First-principles data

hydrogen interstitial defect in a-In-W-O, In/W = 5/1 was studied in HISS (remark: a learned potential made the glass; not checked against measurements), where its standard deviation across sites of the energy of a hydroxyl next to two trapped electrons relative to the hydride in charge state -1 equals 0.56 eV.